Computed values

MACE-MPA-0 (machine-learned potential) run on CaLa2IrO6 (R-3) finished: G_VRH = 38.73 GPa, polycrystalline Young's modulus (Hill) = 103.4 GPa, elastic stiffness constant C11 = 185.1 GPa, elastic stiffness constant C12 = 88.38 GPa, elastic stiffness constant C13 = 65.49 GPa, elastic stiffness constant C33 = 146.5 GPa